DFT results

- CdI<sub>2</sub>, isolated sheet, biaxially strained in plane by +4%: vdW-DF2 CBM depth below vacuum 4.7 eV